Calculated properties

With PBEsol on HSE06 geometries, we obtain for the Al-Nb pair (Al_{Hf}–Nb_{Hf}) in monoclinic hafnia in P21/c, No. 14 (charge -1, spin 1/2, about C1 symmetry, nucleus: Nb with 7 O at 2.02 to 2.25 Å, part of the defect and with the most spin) (remark: not checked against measurements) a quadrupole coupling eQVzz/h of ⁹³Nb of 100 MHz.